Calculated properties

Compound, Symmetry, System, Functional, Remark, Result
SiH2I adsorbed on Si-terminated NbSi2(10-12) precovered with 7.8 CH3O per nm², -, 1.53 nm² cell, rev-vdW-DF2, "the surface itself rearranges; the layer rearranges into a higher form than its reference, and a lower one may exist; an adsorbed state may be short-lived", shortest bond from adsorbate Si to surface Si 2.47 Å; shortest bond from adsorbate Si to surface Nb 2.62 Å; shortest bond from adsorbate H to surface Nb 1.90 Å; longest Si-H bond length within the adsorbate 1.80 Å; Si-I bond length within the adsorbate 2.61 Å
B-for-Nb substitution in amorphous NbN, -, mean over sites, PBEsol on r2SCAN geometries, not checked against measurements; a learned potential made the glass, substitution energy (against bulk B and bulk Nb) 2.55 eV
Al vacancy near the heterointerface of Al0.5Ga0.5N grown pseudomorphically on GaN(0001), -, "3.5 Å into the Al0.5Ga0.5N from interface 2, the N face, (000-1), of GaN against Al0.5Ga0.5N, at a site bonded to 4 N", HISS, one site in one model; the same calculation in HSE06 missed its lab check, effective correlation energy U (charge -1) 0.64 eV; effective correlation energy U (charge -2) 0.34 eV
"Ge dangling bond with two Ge and one Si back-bond near the SiO2/Si0.25Ge0.75(001) interface, the Si0.25Ge0.75 relaxed", -, "0.5 Å into the Si0.25Ge0.75 from interface 2, total charge 0, reaction: Ge• + HF → Ge-F + H", HISS, one path at one site in one model; not checked against measurements, reaction energy from separated reactants to separated products 1.06 eV
monoclinic ZrO2, "P2_1/c, no. 14", "yttrium–nitrogen defect pair (Y_Zr–N_O), charge +1, spin 1/2, on the O site with 3 Zr at a mean 2.09 Å, about C1 symmetry, nucleus: O with 3 Zr at 2.08 to 2.17 Å, 2.63 Å from the atom with the most spin", HSE06 hybrid DFT, -, principal ¹⁷O hyperfine value (smallest in size) 0.01 MHz; principal ¹⁷O hyperfine value (middle in size) -0.39 MHz; principal ¹⁷O hyperfine value (largest in size) -14.5 MHz; core-polarization part of the isotropic ¹⁷O hyperfine coupling 3.81 MHz
a-InGaZnO4 (6.9 OH/nm²), -, "band of the O-H stretch of OH bonded to Ga and W (one mode per cell) at the reacting site after the step O-WF5* + H2O → O-WF4(OH)* + HF (earlier: WF6 binds at O-H and loses F as HF), 1.2 nm² cell", r2SCAN+rVV10, "not checked against measurements; one small patch, and a learned potential made the glass; the product may have lower forms", "infrared intensity (per cell, field normal to the surface) 59 km/mol"
clean GaN(10-10), -, "band of the antisymmetric C-H stretch of CH3 bonded to N (the 2nd highest in wavenumber of 3 such; 12 modes per cell) at the reacting site after the step Hf(NMe2)4 → Hf(NMe2)3* + NMe2*, 1.0 nm² cell", r2SCAN+rVV10, the product may have lower forms, harmonic wavenumber (intensity-weighted mean) 3006 cm-1; anharmonic wavenumber (Morse estimate) 2872 cm-1; harmonic wavenumber with D in place of H 2225 cm-1
low quartz (SiO2), -, "hydrogen–vacancy defect pair (H_i–V_Si), net spin 1 μB at charge 0 and 0 μB at charge -1, in a metastable form at charge 0 and -1", HISS, this method missed its lab check, transition level above valence band (0/-1) 3.64 eV; transition level below conduction band (0/-1) 5.33 eV
"Si0.5Ge0.5(100), with OH on each dimer's Si and H on its Ge, on alternate sides of the row", -, "W atom (in F5W; bonded to 5 F, and to O of the surface) of the adsorbed product of the step O-H* + WF6 → O-WF5* + HF, coverage 0.82 per nm²", HSE06 ΔSCF on r2SCAN+rVV10 geometries, "its lab check passed, but had no case like this; one random arrangement of the alloy; its calibration, in a metal, may not carry over; the product may have lower forms; less sure, as electrons probably drifted into a level that the hole pulls down; functionals disagree widely; less sure for a transition metal in a compound", "core-level W 4f7/2 binding energy (from the vacuum level of the adsorbate-free surface, calibrated to one measured line) 40.88 eV"
O vacancy in amorphous In–Mg–O with a cation ratio In:Mg of 5:1, -, mean over sites, HSE06 hybrid DFT, a learned potential made the glass; not checked against measurements, "lowest single-hop barrier (charge +2, the vacancy moves) 0.61 eV"
wurtzite CdSe, "P6_3mc, no. 186", "substitutional platinum on the cadmium site (Pt_Cd), with the pure elements as reservoirs", r2SCAN+rVV10 with HSE06 band edges, not checked against measurements, formation energy with Fermi level in mid gap 2.92 eV; most stable charge with Fermi level in mid gap 0.00 e
bixbyite In2O3, "Ia-3, no. 206", "fluorine–gallium defect pair (F_i–Ga_In), charge 0, spin 1/2, on the In site with 6 O at a mean 2.18 Å, about C1 symmetry, nucleus: In with 6 O at 2.13 to 2.24 Å, 4.47 Å from the atom with the most spin", DD-PBE0 on HSE06 geometries, the isotropic part lacks core polarization, isotropic ¹¹⁵In hyperfine coupling a -24.7 MHz; axial ¹¹⁵In hyperfine coupling b (A∥ = a + 2b) 2.51 MHz
extra O atom at an interstitial site near the amorphous ZrO2/amorphous SiO2 interface, -, "0.4 Å into the amorphous ZrO2 from interface 1, bonded to 1 O + 1 Zr at charge +2, bonded to 1 Si + 1 Zr at charge -2", HSE06 hybrid DFT, one site in one model; this method missed its lab check, isotropic O-17 hyperfine coupling of the atom with the most spin (charge state +1) -43.7 MHz
zinc-blende GaP, "F-43m, no. 216", "oxygen–cadmium defect pair (O_P–Cd_Ga), charge -1, spin 1/2, about C3v symmetry", HSE06 hybrid DFT, this charge is never the stable one; probably depends on the cell's size, net spin on all the Cd atoms 0.06 electrons; net spin on all the Ga atoms 0.51 electrons; net spin on all the O atoms 0.09 electrons; net spin on all the P atoms 0.34 electrons
amorphous indium gallium oxide with an atomic In:Ga ratio of 1:5, -, "Ga atom (with a share of the trapped electrons; neighbours O at 1.81, 1.89 and 1.91 Å; nearest metal In at 2.48 Å; 2.23 Å from the defect) at an O vacancy holding one H (charge -1; as H on metal; the missing O was bonded to 1 In and 2 Ga; nearest metals In at 1.8 Å, Ga at 2.0 Å, Ga at 2.2 Å, Ga at 3.3 Å and Ga at 3.5 Å)", r2SCAN meta-GGA, "not checked against measurements; a learned potential made the glass; metals trap two of the electrons, and in HSE06 such forms are almost never as stable as charge +1; without the cell's charged background, about 0.2 eV higher per unit of positive charge; with the core hole its sign may differ", initial-state Ga 1s binding-energy shift (relative to its element's mean in the defect-free film) -0.05 eV; initial-state Ga 1s binding-energy shift (relative to the same atom without the defect) 0.17 eV
"TiO2 (anatase, (101) surface, no adsorbates)", -, "ordered monolayer of the alcohol C10H5F17O (R-OH → RO* + H*, R = 1H,1H,2H,2H-perfluorodecyl, H* on a surface anion), 2.07 molecules per nm², 2 per cell", rev-vdW-DF2, this kind of calculation missed its lab check; such changes were mostly too negative, "change in work function on coating (the step in the vacuum level, with no band bending) -0.74 eV"
bilayer of GaSe-type GaInSe2 (Se-In-Ga-Se from the bottom) on SnSe2 in AbC AbbA stacking, -, "sites lettered from the bottom, anions in capitals, strained to a common lattice", DFT-LDA, not checked against measurements, interlayer spacing between the facing atomic planes 2.828 Å; electrostatic potential step (vacuum above minus below) 338.5 mV; interlayer shear mode of rigid layers 17.3 cm-1; interlayer breathing mode of rigid layers 26.4 cm-1
amorphous AlN, -, "reaction Al-N + CH3OH → Al-OCH3 + H-N of one molecule with one Al-N bond, at one 1.9 Å bond picked for a low transition state, with the attacked Al bonded to 4 N, and the leaving N to 5 Al at angles of 85°, 96°, 104° and 133° to the bond", r2SCAN+rVV10, a learned potential made the glass; the attacked bond doesn't fully break, calculated gap of the cell at Γ (at the transition state) 2.74 eV; calculated gap of the cell at Γ (in the product) 2.75 eV
o-HfO2, "Pca2_1, no. 29", "substitutional lanthanum on the hafnium site (La_Hf), charge 0, spin 1/2, about C1 symmetry, nucleus: Hf with 7 O at 2.04 to 2.25 Å, 3.13 Å from the atom with the most spin", r2SCAN on HSE06 geometries, "a lower, rearranged state exists; the electron may be partly the host's own; the isotropic part lacks core polarization", isotropic ¹⁷⁷Hf hyperfine coupling a -7.06 MHz; axial ¹⁷⁷Hf hyperfine coupling b (A∥ = a + 2b) -0.31 MHz
the reaction CH3CH2C* → CH3CHC* + H* on Al/Cu-terminated η2-CuAl(001) (axes b < c < a), -, -, optB88-vdW//rev-vdW-DF2, not checked against measurements, reaction energy (each species adsorbed separately) 0.22 eV
bare W(110), -, "one impact of a neutral 50 eV Ar atom, incident at 55° from the normal, on a line that passes 1.26 Å from W at the top and 1.01 Å from W at the top, slab at 0 K, depths below the host's highest atom, negative above it", r2SCAN molecular dynamics, "one trajectory, not a mean", gain in potential energy (at 26.1 fs) 2.36 eV; gain in potential energy (at 30.4 fs) 6.26 eV; gain in potential energy (at 40.1 fs) 9.57 eV; gain in potential energy (at 46.3 fs) 17.42 eV; gain in potential energy (at 50.8 fs) 8.16 eV; gain in potential energy (at 65.3 fs) 3.79 eV
Co monomer at an A step (square microfacet) on Zn(0001), -, -, transition-state theory on RPBE with r2SCAN+rVV10's prefactor, "the same calculation in r2SCAN+rVV10 missed its lab check on barriers; the adatom is metastable, as it's lower once it enters or rearranges the surface; only a scale, as the barrier is under 3 kT", rate per path of hopping along the step's foot (25 °C) 3.4e+12 s⁻¹; rate per path of hopping along the step's foot (100 °C) 3.6e+12 s⁻¹; rate per path of hopping along the step's foot (250 °C) 3.8e+12 s⁻¹; rate per path of hopping along the step's foot (400 °C) 4e+12 s⁻¹
diamond-cubic Ge, "Fd-3m, no. 227", "vacancy–carbon defect pair (V_Ge–C_Ge), in its lowest form at each charge", HSE06 hybrid DFT, the spin is unsure, "change in formation energy at a hydrostatic volume change of -1.5% (charge -1, Fermi level at the valence band top) -226 meV; change in formation energy at a hydrostatic volume change of +1.5% (charge -1, Fermi level at the valence band top) 200 meV; change in formation energy at -2% biaxial strain in the (001) plane in the most favourable orientation (charge -1, Fermi level at the valence band top) -556 meV; change in formation energy at +2% biaxial strain in the (001) plane in the most favourable orientation (charge -1, Fermi level at the valence band top) 113 meV; change in formation energy at -1% strain under uniaxial stress along [110] in the most favourable orientation (charge -1, Fermi level at the valence band top) -220 meV; change in formation energy at +1% strain under uniaxial stress along [110] in the most favourable orientation (charge -1, Fermi level at the valence band top) -13 meV"
"InP (111)A (clean, 2x2 reconstruction)", -, "reaction PH2C(CH3)3(g) → PHC(CH3)3* + H* (dissociative adsorption; PHC(CH3)3 goes to the In atom and H to the P atom) at two bonded surface atoms (bare In and bare P), 1.80 nm² cell", transition-state theory on HSE06-D3(BJ)//r2SCAN+rVV10, r2SCAN+rVV10 missed its lab check on barriers, "log10 of the rate constant of crossing the barrier in s⁻¹ (from the adsorbed state, 400 °C) 4.8; log10 of the rate constant of crossing the barrier in s⁻¹ (from the adsorbed state, 550 °C) 6.3; log10 of the rate constant of crossing the barrier in s⁻¹ (from the adsorbed state, 700 °C) 7.3"
Ni2Al3, P-3m1, "free-standing 0.2 nm thick (11-20) film, 1 atomic layer, 300 K, current along [0001]", PBEsol on rescaled r2SCAN geometries, not checked against measurements, ballistic conductance per width (Fermi level shifted by -0.2 eV) 2.95 G₀/nm; ballistic conductance per width (Fermi level shifted by -0.1 eV) 3.61 G₀/nm; ballistic conductance per width (Fermi level shifted by +0.1 eV) 3.24 G₀/nm; ballistic conductance per width (Fermi level shifted by +0.2 eV) 3.30 G₀/nm
reaction of adsorbed Rh(CH2CHCH2)(CO)2 with adsorbed O to give adsorbed Rh(CH2CHCH)(CO)2 and adsorbed OH on Rh(111) pre-covered with 7.9 O atoms per nm², -, 1.01 nm² cell, harmonic transition-state theory on RPBE//rev-vdW-DF2, "the layer rearranges into a higher form than its reference, and a lower one may exist; the search may have missed a lower arrangement of the layer; may be too fast, as any rise to the separated fragments isn't counted", "log10 of the forward rate constant in s⁻¹ (200 °C, per site at unit coverages) -3.9; log10 of the forward rate constant in s⁻¹ (300 °C, per site at unit coverages) -0.9; log10 of the forward rate constant in s⁻¹ (400 °C, per site at unit coverages) 1.2"
interstitial O in amorphous In-Ga-Zn oxide (In:Ga:Zn = 5:1:6), -, -, HSE06 hybrid DFT, a learned potential made the glass; not checked against measurements; it may sooner change its charge at most sites; a lower hop is often missed, "standard deviation over sites of the lowest single-hop barrier (charge 0, the O-O bond passes to another pair of O) 0.34 eV"
amorphous 4:1:1 indium-gallium-zinc oxide, -, "H atom (neighbours In at 2.01 Å (which has 5 O), In at 2.02 Å (4 O), In at 2.41 Å (5 O); nearest O at 2.80 and 2.81 Å) at an O vacancy holding one H (charge -1; as H on metal; the missing O was bonded to 3 In; nearest metals In at 2.0 Å, In at 2.1 Å, In at 2.3 Å, In at 3.1 Å and In at 3.3 Å)", LAK on r2SCAN geometries, "such values missed their lab check, which had only other elements; a learned potential made the glass; metals trap two of the electrons, and in HSE06 such forms are almost never as stable as charge +1; includes a lasting rearrangement of the glass", quadrupole coupling C_Q of ²H 0.042 MHz; field-gradient asymmetry η 0.41
bare Cu(111) surface, -, "C atom (in C2H6N; bonded to 3 H and N; one of 4 alike) of the adsorbed product of the step Ti(NMe2)3* → Ti(NMe2)2* + NMe2* (earlier: Ti(NMe2)4 dissociates at its bond to NMe2), coverage 1.14 per nm²", r2SCAN on r2SCAN+rVV10 geometries, the product may have lower forms, "Bader charge of C (ground state) 0.40 e; Bader charge of C (with the core hole, counting its charge) -0.76 e; adsorbate's gain of Bader electrons with the core hole (which overstates the charge transfer) 0.63; range of the initial-state C 1s shifts over the like atoms (highest less lowest) 0.21 eV"
reaction (Cp)* → cyclo[CCHCHCHCH]* + H* on Ni-terminated δ-Ni2Si(100) (axes b < a < c) precovered with 15.3 Si per nm², -, 1.05 nm² cell, optB88-vdW//rev-vdW-DF2, "the same calculation in rev-vdW-DF2 missed its lab check on clean surfaces' barriers; the surface itself rearranges; the barrier may be too high, as the path starts above the reactants' lowest state", activation barrier from the adsorbed reactant 1.65 eV
amorphous indium gallium oxide with an atomic In:Ga ratio of 3:1, -, "O atom (bonded to 2 In and 1 Ga at 1.84 to 2.14 Å), defect-free, quenched sample 6", r2SCAN with semicore states, such values missed their lab check; a learned potential made the glass, quadrupole coupling C_Q of ¹⁷O 4.61 MHz
clean amorphous Al2O3 surface, -, "C atom (bonded to 3 H and C; one of 2 alike) of intact adsorbed ZnEt2, coverage 0.90 per nm²", PBEsol ΔSCF on r2SCAN+rVV10 geometries, "its lab check passed, but had no case like this; one small patch, and a learned potential made the glass; at best metastable, as a reacted form is lower; a bond of the surface opens", "core-level C 1s binding energy (from the vacuum level of the adsorbate-free surface, calibrated to one measured line) 289.71 eV"